Interstitial Mg in 2H-MoTe2 in P63/mmc was studied in hybrid DFT (HSE06), where its Mg–Te nearest-neighbour bond length for charge +2 equals 2.81 angstrom and its Mg–Te nearest-neighbour bond length for charge +1 equals 2.81 angstrom. A Mg interstitial (Mg_i) in rhombohedral GeTe was studied in r2SCAN+rVV10, where its Mg–Te nearest-neighbour bond length for charge +2 equals 2.78 angstrom and its Mg–Te nearest-neighbour bond length for charge 0 equals 2.71 angstrom. Mg incorporated on the Sb sublattice (Mg_Sb) in rhombohedral Sb2Te3 was studied in hybrid DFT (HSE06), where its Mg–Te nearest-neighbour bond length for charge -1 equals 2.94 angstrom and its off-center distance of the Mg dopant, charge state -1 equals 0.09 angstrom.